Relaxed structures from a DFT study of Ni on Ga's site at the P core of the Lomer edge dislocation in GaP (F-43m)

They can include metastable forms and reference structures, such as a clean host or a free molecule. Learned potentials proposed many of the starting structures, and made any amorphous part.

The defect in the dipole's cell (Ga279NiP280, net moment 1 μB), relaxed in r2SCAN:
560
Lattice="19.1433 -19.3605 -1.9294 19.1434 19.3605 1.9258 0 0 15.4207" pbc="T T T"
Ga 19.161 -17.296 0
P 17.356 -15.869 0.003
P 21.165 -15.901 0.012
Ga 23.481 -11.803 0.003
Ga 15.917 -11.676 0.008
Ga 12.15 -11.507 0.001
P 25.487 -10.457 -0.002
P 21.584 -10.39 0.011
P 10.209 -10.254 0
P 14.082 -10.264 0.001
P 17.827 -10.341 0.006
Ga 8.295 -6.414 0.001
Ga 12.13 -6.421 0.001
Ga 15.892 -6.328 0.006
Ga 19.598 -6.229 0
Ga 23.458 -6.203 -0.009
Ga 27.379 -6.126 -0.004
Ga 31.322 -6.127 -0.003
P 10.213 -5.168 0.001
P 6.461 -5.019 0.002
P 13.968 -5.035 0.003
P 17.663 -4.843 -0.003
P 21.471 -4.828 -0.005
P 25.36 -4.764 -0.008
P 33.345 -4.771 -0.003
P 29.351 -4.656 -0.004
Ga 8.998 -1.192 0.003
Ga 11.426 -1.196 0.001
Ga 5.317 -0.779 0.005
Ga 15.094 -0.791 -0.002
Ga 1.463 -0.71 0.002
Ga 18.948 -0.716 -0.003
Ga 22.831 -0.671 -0.004
Ga 35.867 -0.668 -0.003
Ga 26.783 -0.575 -0.004
Ga 31.918 -0.575 -0.004
Ga 19.653 -11.8 0.063
P 18.781 -18.647 1.926
Ga 17.607 -14.503 1.93
Ga 21.348 -14.514 1.947
P 23.385 -13.194 1.932
P 15.838 -13.004 1.93
Ga 10.214 -8.966 1.929
Ga 14.087 -8.977 1.932
Ga 21.623 -8.988 1.94
Ga 25.484 -9.021 1.926
Ga 29.349 -9.033 1.925
P 8.276 -7.705 1.928
P 12.153 -7.712 1.929
P 15.975 -7.649 1.936
P 19.699 -7.593 1.923
P 23.546 -7.594 1.915
P 27.42 -7.562 1.924
Ga 10.215 -3.889 1.927
Ga 6.575 -3.71 1.93
Ga 13.851 -3.721 1.925
Ga 17.471 -3.487 1.925
Ga 21.289 -3.456 1.924
Ga 25.226 -3.371 1.923
Ga 33.477 -3.372 1.925
Ga 29.353 -3.224 1.924
P 8.459 -2.433 1.93
P 11.968 -2.436 1.928
P 4.915 -2.124 1.928
P 15.502 -2.128 1.925
P 19.287 -2.065 1.925
P 23.145 -2.032 1.924
P 35.555 -2.033 1.925
P 27.154 -1.925 1.924
P 31.548 -1.928 1.924
Ga 7.854 1.836 1.929
Ga 12.552 1.832 1.927
Ga 3.872 2.03 1.938
Ga 16.528 2.013 1.925
Ga 20.388 2.059 1.925
Ga 24.174 2.119 1.925
Ga 34.525 2.118 1.924
Ga 27.699 2.576 1.925
Ga 30.999 2.575 1.925
P 10.203 2.986 1.927
P 5.982 3.334 1.93
P 14.421 3.329 1.926
P 18.372 3.441 1.926
P 22.191 3.493 1.926
P 25.756 3.773 1.925
P 32.941 3.77 1.925
P 29.349 4.122 1.925
Ga 8.261 7.418 1.927
Ga 12.141 7.417 1.926
Ga 16.062 7.555 1.926
Ga 19.901 7.59 1.927
Ga 23.649 7.692 1.926
Ga 27.413 7.855 1.926
P 10.204 8.882 1.927
P 14.064 8.903 1.927
P 17.963 8.971 1.927
P 21.737 9.026 1.927
P 25.481 9.101 1.926
Ga 19.963 13.14 1.927
Ga 23.686 13.055 1.928
Ga 16.107 13.152 1.927
P 18.088 14.534 1.927
P 21.899 14.522 1.927
Ga 17.863 -9.044 1.966
P 19.497 -13.084 2.051
Ga 23.445 -11.772 3.849
P 17.95 -10.444 3.85
P 21.541 -10.364 3.837
Ga 19.156 -17.298 3.854
P 17.349 -15.872 3.854
P 21.168 -15.92 3.852
Ni 19.757 -11.773 3.875
Ga 15.977 -11.676 3.855
Ga 12.169 -11.508 3.854
P 25.481 -10.452 3.851
P 10.221 -10.258 3.855
P 14.113 -10.275 3.854
Ga 8.296 -6.415 3.855
Ga 12.131 -6.42 3.853
Ga 15.887 -6.322 3.851
Ga 19.6 -6.229 3.85
Ga 23.458 -6.207 3.85
Ga 27.381 -6.125 3.852
Ga 31.322 -6.126 3.852
P 10.213 -5.167 3.854
P 6.462 -5.02 3.857
P 13.965 -5.03 3.852
P 17.664 -4.842 3.851
P 21.473 -4.827 3.851
P 25.36 -4.765 3.851
P 33.346 -4.771 3.853
P 29.352 -4.655 3.852
Ga 9 -1.192 3.856
Ga 11.427 -1.195 3.854
Ga 5.319 -0.784 3.856
Ga 15.094 -0.791 3.853
Ga 1.461 -0.711 3.856
Ga 18.948 -0.716 3.853
Ga 22.831 -0.671 3.852
Ga 35.867 -0.668 3.852
Ga 26.782 -0.575 3.852
Ga 31.919 -0.575 3.852
P 7.425 0.511 3.855
P 12.99 0.514 3.854
P 3.512 0.67 3.856
P 16.896 0.667 3.853
P 20.77 0.714 3.853
P 24.656 0.786 3.853
P 34.039 0.784 3.851
P 28.228 1.296 3.852
P 30.468 1.294 3.852
Ga 10.198 4.456 3.854
Ga 6.133 4.725 3.857
Ga 14.258 4.715 3.854
Ga 18.159 4.808 3.854
Ga 21.974 4.853 3.854
Ga 25.658 5.094 3.853
Ga 33.046 5.092 3.854
Ga 29.351 5.369 3.853
P 8.238 5.972 3.855
P 12.162 5.97 3.854
P 16.148 6.158 3.854
P 20.014 6.222 3.854
P 23.72 6.367 3.854
P 27.417 6.573 3.853
P 31.285 6.571 3.853
Ga 14.072 10.335 3.854
Ga 17.958 10.362 3.855
Ga 21.734 10.366 3.855
Ga 25.491 10.393 3.854
P 16.027 11.747 3.855
P 23.613 11.738 3.855
P 12.141 11.797 3.854
P 19.867 11.771 3.855
Ga 18.27 15.909 3.854
Ga 22.089 15.88 3.855
P 20.271 17.297 3.854
P 19.481 -13.107 5.67
Ga 17.861 -9.045 5.738
P 18.781 -18.648 5.782
Ga 17.594 -14.519 5.789
Ga 21.346 -14.519 5.76
P 23.382 -13.194 5.767
P 15.837 -13.005 5.779
Ga 10.214 -8.966 5.781
Ga 14.086 -8.977 5.775
Ga 21.617 -8.997 5.75
Ga 25.483 -9.022 5.776
Ga 29.349 -9.033 5.779
P 8.276 -7.706 5.782
P 12.153 -7.711 5.779
P 15.974 -7.65 5.767
P 19.698 -7.595 5.776
P 23.541 -7.6 5.783
P 27.419 -7.562 5.78
Ga 10.216 -3.889 5.781
Ga 6.576 -3.71 5.785
Ga 13.851 -3.721 5.779
Ga 17.472 -3.487 5.778
Ga 21.289 -3.456 5.779
Ga 25.226 -3.371 5.78
Ga 33.477 -3.372 5.78
Ga 29.353 -3.224 5.78
P 8.46 -2.433 5.783
P 11.968 -2.436 5.781
P 4.916 -2.124 5.783
P 15.502 -2.128 5.78
P 19.287 -2.065 5.78
P 23.145 -2.032 5.78
P 35.555 -2.032 5.78
P 27.154 -1.925 5.78
P 31.548 -1.927 5.78
Ga 7.854 1.835 5.782
Ga 12.551 1.832 5.782
Ga 3.875 2.021 5.783
Ga 16.528 2.013 5.781
Ga 20.387 2.059 5.781
Ga 24.173 2.119 5.781
Ga 34.525 2.116 5.78
Ga 27.698 2.576 5.78
Ga 30.998 2.574 5.78
P 10.202 2.986 5.781
P 5.981 3.331 5.78
P 14.421 3.33 5.782
P 18.372 3.441 5.781
P 22.191 3.493 5.781
P 25.755 3.773 5.781
P 32.94 3.768 5.78
P 29.348 4.121 5.78
Ga 8.255 7.422 5.781
Ga 12.14 7.417 5.781
Ga 16.062 7.555 5.782
Ga 19.902 7.59 5.782
Ga 23.651 7.692 5.781
Ga 27.42 7.856 5.781
P 10.203 8.883 5.781
P 14.064 8.903 5.782
P 17.964 8.971 5.782
P 21.739 9.026 5.782
P 25.485 9.1 5.781
Ga 19.963 13.14 5.782
Ga 23.686 13.054 5.783
Ga 16.107 13.152 5.782
P 18.088 14.534 5.782
P 21.899 14.522 5.782
Ga 19.648 -11.805 7.647
Ga 19.161 -17.298 7.709
P 17.35 -15.878 7.714
P 21.166 -15.904 7.695
Ga 23.48 -11.805 7.697
Ga 15.916 -11.677 7.7
Ga 12.149 -11.507 7.708
P 25.485 -10.458 7.703
P 21.58 -10.394 7.684
P 10.208 -10.254 7.71
P 14.081 -10.264 7.707
P 17.825 -10.343 7.698
Ga 8.296 -6.416 7.71
Ga 12.131 -6.422 7.706
Ga 15.892 -6.329 7.697
Ga 19.598 -6.231 7.701
Ga 23.456 -6.207 7.707
Ga 27.379 -6.126 7.707
Ga 31.322 -6.127 7.708
P 10.213 -5.168 7.707
P 6.463 -5.02 7.712
P 13.968 -5.035 7.701
P 17.664 -4.844 7.705
P 21.471 -4.829 7.707
P 25.358 -4.766 7.71
P 33.345 -4.771 7.708
P 29.351 -4.656 7.708
Ga 9 -1.192 7.71
Ga 11.427 -1.196 7.708
Ga 5.32 -0.785 7.711
Ga 15.095 -0.792 7.707
Ga 1.462 -0.711 7.711
Ga 18.948 -0.716 7.708
Ga 22.831 -0.671 7.708
Ga 35.867 -0.668 7.709
Ga 26.782 -0.575 7.708
Ga 31.919 -0.575 7.709
P 7.425 0.511 7.708
P 12.99 0.513 7.709
P 3.513 0.669 7.708
P 16.896 0.667 7.708
P 20.77 0.714 7.708
P 24.655 0.786 7.708
P 34.038 0.783 7.709
P 28.227 1.296 7.708
P 30.468 1.294 7.708
Ga 10.197 4.456 7.708
Ga 6.131 4.725 7.704
Ga 14.257 4.714 7.709
Ga 18.159 4.809 7.709
Ga 21.973 4.854 7.709
Ga 25.658 5.095 7.708
Ga 33.044 5.092 7.707
Ga 29.351 5.369 7.707
P 8.236 5.972 7.707
P 12.162 5.97 7.709
P 16.148 6.158 7.71
P 20.013 6.222 7.709
P 23.72 6.368 7.709
P 27.417 6.574 7.708
P 31.284 6.571 7.707
Ga 14.072 10.336 7.709
Ga 17.958 10.362 7.71
Ga 21.734 10.366 7.71
Ga 25.491 10.393 7.709
P 16.027 11.748 7.71
P 23.613 11.738 7.71
P 12.141 11.797 7.709
P 19.867 11.771 7.71
Ga 18.269 15.91 7.71
Ga 22.09 15.88 7.71
P 20.271 17.297 7.709
P 18.784 -18.647 9.637
Ga 21.387 -14.551 9.632
Ga 17.583 -14.511 9.634
P 23.4 -13.203 9.63
P 19.537 -13.137 9.621
P 15.836 -12.995 9.634
Ga 10.209 -8.963 9.637
Ga 14.075 -8.973 9.634
Ga 17.831 -9.009 9.627
Ga 21.595 -9.015 9.619
Ga 25.48 -9.028 9.631
Ga 29.347 -9.034 9.634
P 8.272 -7.703 9.639
P 12.145 -7.707 9.636
P 15.953 -7.631 9.633
P 19.692 -7.596 9.631
P 23.526 -7.618 9.631
P 27.414 -7.565 9.634
Ga 10.214 -3.891 9.636
Ga 6.575 -3.711 9.64
Ga 13.852 -3.724 9.631
Ga 17.471 -3.489 9.633
Ga 21.288 -3.456 9.634
Ga 25.225 -3.372 9.636
Ga 33.477 -3.372 9.636
Ga 29.352 -3.224 9.636
P 8.46 -2.433 9.636
P 11.968 -2.439 9.633
P 4.916 -2.124 9.638
P 15.502 -2.131 9.634
P 19.286 -2.066 9.635
P 23.144 -2.033 9.635
P 35.554 -2.033 9.636
P 27.153 -1.926 9.636
P 31.547 -1.928 9.636
Ga 7.855 1.835 9.635
Ga 12.551 1.83 9.636
Ga 3.872 2.028 9.629
Ga 16.527 2.013 9.636
Ga 20.387 2.059 9.636
Ga 24.173 2.12 9.636
Ga 34.521 2.113 9.64
Ga 27.699 2.577 9.635
Ga 30.998 2.575 9.635
P 10.203 2.986 9.636
P 5.982 3.333 9.631
P 14.42 3.329 9.637
P 18.372 3.441 9.637
P 22.191 3.493 9.636
P 25.755 3.773 9.636
P 32.941 3.769 9.635
P 29.349 4.123 9.635
Ga 8.26 7.418 9.634
Ga 12.141 7.417 9.636
Ga 16.062 7.555 9.637
Ga 19.901 7.59 9.637
Ga 23.648 7.692 9.636
Ga 27.413 7.855 9.636
P 10.203 8.882 9.636
P 14.063 8.903 9.637
P 17.963 8.972 9.637
P 21.737 9.027 9.637
P 25.48 9.101 9.637
Ga 19.963 13.14 9.637
Ga 23.686 13.054 9.638
Ga 16.106 13.152 9.637
P 18.088 14.534 9.637
P 21.9 14.522 9.637
Ga 19.165 -17.3 11.565
P 17.362 -15.866 11.566
P 21.178 -15.916 11.564
Ga 19.655 -11.78 11.564
Ga 23.488 -11.81 11.561
Ga 15.912 -11.675 11.564
Ga 12.148 -11.507 11.565
P 25.487 -10.459 11.561
P 21.589 -10.392 11.559
P 10.208 -10.253 11.565
P 14.08 -10.262 11.564
P 17.821 -10.339 11.562
Ga 8.293 -6.413 11.567
Ga 12.126 -6.418 11.564
Ga 15.881 -6.317 11.562
Ga 19.597 -6.231 11.561
Ga 23.448 -6.217 11.56
Ga 27.376 -6.129 11.562
Ga 31.32 -6.127 11.563
P 10.21 -5.165 11.565
P 6.46 -5.017 11.569
P 13.96 -5.028 11.563
P 17.662 -4.845 11.562
P 21.469 -4.83 11.561
P 25.353 -4.773 11.561
P 33.344 -4.772 11.563
P 29.349 -4.658 11.562
Ga 8.999 -1.196 11.566
Ga 11.43 -1.203 11.564
Ga 5.32 -0.78 11.563
Ga 15.095 -0.794 11.563
Ga 1.465 -0.711 11.566
Ga 18.947 -0.717 11.563
Ga 22.831 -0.67 11.562
Ga 35.867 -0.669 11.564
Ga 26.783 -0.573 11.562
Ga 31.917 -0.576 11.565
P 7.429 0.512 11.563
P 12.989 0.51 11.564
P 3.512 0.677 11.56
P 16.895 0.666 11.563
P 20.769 0.713 11.563
P 24.656 0.787 11.563
P 34.038 0.782 11.567
P 28.228 1.298 11.563
P 30.469 1.295 11.563
Ga 10.201 4.454 11.563
Ga 6.145 4.716 11.562
Ga 14.259 4.714 11.564
Ga 18.16 4.809 11.564
Ga 21.974 4.854 11.564
Ga 25.658 5.095 11.563
Ga 33.044 5.092 11.561
Ga 29.351 5.369 11.563
P 8.243 5.97 11.563
P 12.164 5.97 11.564
P 16.149 6.158 11.564
P 20.014 6.222 11.565
P 23.72 6.368 11.564
P 27.417 6.574 11.563
P 31.284 6.573 11.562
Ga 14.071 10.335 11.564
Ga 17.957 10.362 11.565
Ga 21.733 10.367 11.565
Ga 25.488 10.394 11.565
P 16.026 11.747 11.565
P 23.612 11.739 11.566
P 12.138 11.796 11.564
P 19.866 11.771 11.565
Ga 18.27 15.909 11.565
Ga 22.09 15.88 11.565
P 20.271 17.297 11.565
P 18.783 -18.645 13.493
Ga 17.585 -14.51 13.498
Ga 21.388 -14.55 13.495
P 23.401 -13.202 13.492
P 19.539 -13.134 13.51
P 15.837 -12.994 13.495
Ga 10.209 -8.964 13.493
Ga 14.075 -8.973 13.494
Ga 17.831 -9.009 13.497
Ga 21.596 -9.013 13.498
Ga 25.48 -9.028 13.491
Ga 29.347 -9.034 13.49
P 8.273 -7.704 13.494
P 12.145 -7.707 13.492
P 15.953 -7.631 13.492
P 19.692 -7.595 13.49
P 23.527 -7.617 13.49
P 27.415 -7.565 13.49
Ga 10.212 -3.89 13.494
Ga 6.572 -3.705 13.497
Ga 13.852 -3.724 13.493
Ga 17.471 -3.489 13.49
Ga 21.288 -3.456 13.489
Ga 25.226 -3.371 13.486
Ga 33.477 -3.373 13.491
Ga 29.351 -3.225 13.49
P 8.459 -2.432 13.496
P 11.968 -2.439 13.497
P 4.912 -2.116 13.494
P 15.501 -2.13 13.491
P 19.286 -2.066 13.49
P 23.144 -2.032 13.489
P 35.555 -2.033 13.491
P 27.153 -1.925 13.488
P 31.547 -1.929 13.491
Ga 7.858 1.833 13.492
Ga 12.552 1.83 13.492
Ga 3.88 2.019 13.493
Ga 16.528 2.013 13.491
Ga 20.388 2.059 13.491
Ga 24.174 2.12 13.491
Ga 34.526 2.12 13.491
Ga 27.7 2.578 13.491
Ga 31 2.576 13.491
P 10.205 2.985 13.492
P 5.988 3.329 13.491
P 14.421 3.328 13.492
P 18.372 3.441 13.491
P 22.191 3.493 13.491
P 25.756 3.773 13.491
P 32.942 3.773 13.491
P 29.35 4.123 13.491
Ga 8.263 7.416 13.491
Ga 12.142 7.416 13.492
Ga 16.062 7.555 13.492
Ga 19.901 7.59 13.492
Ga 23.648 7.692 13.492
Ga 27.412 7.855 13.491
P 10.204 8.881 13.492
P 14.064 8.903 13.492
P 17.963 8.971 13.492
P 21.737 9.027 13.492
P 25.48 9.101 13.492
Ga 19.963 13.14 13.493
Ga 23.685 13.055 13.494
Ga 16.106 13.152 13.493
P 18.087 14.534 13.493
P 21.899 14.523 13.493
P 7.425 0.513 15.421
P 12.99 0.513 15.42
P 3.51 0.678 15.426
P 16.896 0.667 15.418
P 20.77 0.714 15.418
P 24.656 0.787 15.418
P 34.04 0.785 15.417
P 28.228 1.296 15.417
P 30.469 1.295 15.418
Ga 10.201 4.454 15.42
Ga 6.145 4.716 15.42
Ga 14.259 4.714 15.419
Ga 18.16 4.808 15.419
Ga 21.974 4.853 15.419
Ga 25.658 5.095 15.419
Ga 33.045 5.093 15.42
Ga 29.352 5.369 15.419
P 8.243 5.97 15.42
P 12.164 5.97 15.419
P 16.149 6.157 15.419
P 20.014 6.222 15.42
P 23.72 6.367 15.419
P 27.418 6.573 15.419
P 31.285 6.573 15.419
Ga 14.071 10.335 15.42
Ga 17.957 10.362 15.42
Ga 21.733 10.366 15.42
Ga 25.489 10.394 15.42
P 16.026 11.747 15.42
P 23.612 11.739 15.421
P 12.138 11.796 15.42
P 19.866 11.771 15.42
Ga 18.27 15.909 15.42
Ga 22.09 15.881 15.421
P 20.271 17.299 15.42
